Computed values

formula, system, method, remark, enthalpy at 298 K with respect to the infinitely separated reactants [kJ/mol]
the reactant complex of the gas-phase abstraction RhH(CO)4 + O → Rh(CO)4 + OH, triplet, PBE0-D3(BJ)//ωB97X-D3(BJ), not checked against measurements, -34.9
gas-phase SnH(CH₃)₃···AlH₃ adduct formed prior to ligand exchange to SnH₂(CH₃)₂ and AlH₂(CH₃), singlet spin state, PW6B95-D3(BJ)//ωB97X-D3(BJ), not checked against measurements, -51.7
the reactant complex of the gas-phase ligand exchange Cu(iPr-amd) + SiH2Cl2 → CuH + SiHCl2N(C(CH3)(NCH(CH3)2))(CH(CH3)2), "singlet; iPr-amd: N,N'-diisopropylacetamidinate", PBE0-D3(BJ)//ωB97X-D3(BJ), not checked against measurements, -94.5
the product complex of the gas-phase protolysis ScCp2Cl + HI → ScCp2I + HCl, singlet, r²SCAN-D4//ωB97X-D3(BJ), not checked against measurements, -40.8